DFT results

| Compound | Space group | Functional | Result |
|---|---|---|---|
| (NH4)2ZnF4 | P21/c, #14 | r²SCAN+rVV10 | electron band mass 0.51 m_e |
| HfCo2Si2 | I4/mmm, #139 | DFT (r2SCAN) | DOS(E_F) 0.40 per eV per atom |